Calculated properties

r2SCAN+rVV10 run on HfO2 in the amorphous state, reaction Hf-O + H2S → Hf-SH + H-O of one molecule with one Hf-O bond, at one 2.01 Å bond picked as typical, with the attacked Hf bonded to 5 O, and the leaving O to 3 Hf at angles of 104° and 137° to the bond, with the molecule beside it, before it reacts (remark: a learned potential made the glass; other bonds change too) finished: atoms-in-molecules (AIM) charge on the Hf undergoing attack = 2.56 e, leaving O Bader charge = -1.30 e, Bader charge of the molecule-derived S = 0.06 e, Bader charge on the transferred H atom = -0.01 e